Simulation summary

1. H3O⁺-assisted Si–C bond cleavage by HF in the low-k organosilicate cluster model Si(OH)2F-CH3 in aqueous solution, 3 additional explicit water molecules, 1 M preassociated etchant, associative pathway: B3LYP-D4/C-PCM (remark: this method missed its lab check) free energy rise between the two structures that determine the ωB97M-V barrier (25 °C) 165.9 kJ mol⁻¹
2. aluminum silicate model compound SiF3-OAl(OH)2(H2O) undergoing Si–O rupture through acidic hydrolysis with H3O⁺ in aqueous medium, 3 added explicit waters, c(etchant) = 1 mol/L, along the associative path: B3LYP-D4/C-PCM (remark: this method missed its lab check; the metal has fewer neighbors than in many solids, so may react far more easily than its film; the metal may hold too few waters; forms with a further bridge, which can be much lower, were left out) free energy rise between the two structures that determine the ωB97M-V barrier (25 °C) 49.3 kJ mol⁻¹
3. the aqueous cleavage of the Si-N bond of Si(OH)3-NH2 (a cluster model of silicon nitride) by HF, no further explicit waters, etchant at 1 mol/L, associative path: B3LYP-D4/C-PCM (remark: this method missed its lab check; ωB97M-V's Si-N barriers are far below those from measured etch rates) free energy rise between the two structures that determine the ωB97M-V barrier (25 °C) 17.3 kJ mol⁻¹
4. aqueous cleavage of the Si-O bond of Si-OH at a corner of the cube Si8O12, whose other corners bear H (a cluster model of SiO2) by water, in neat water with 3 additional explicit waters, associative route: B3LYP-D4/C-PCM (remark: this method missed its lab check) free energy rise between the two structures that determine the ωB97M-V barrier (25 °C) 95.0 kJ mol⁻¹